Compound  Space group  Functional  Result
PdNiNb  Cmcm, orthorhombic  r2SCAN  elastic constant C44 82.9 GPa; elastic constant C55 65.6 GPa; elastic constant C66 69.1 GPa
La4Se3S  Pm-3m  HSE06  theoretical bandgap 0.00 eV
PdPtAgZn  P4mm  r2SCAN  closest Pd–Zn contact distance 2.60 Å; closest Pt–Zn contact distance 2.61 Å; closest Pd–Ag contact distance 2.84 Å
PaNaKTe3  P21/m, monoclinic  r²SCAN+rVV10  CBM effective mass 40.00 mₑ